[DFT-HSE06] WPt2Ni in I-4m2, #119, lattice parameters set to TaPt2Ni values: computed energy gap = 0.0 eV
[DFT-HSE06] Ti6VMoC4 in R3m, #160: computed energy gap = 0.0 eV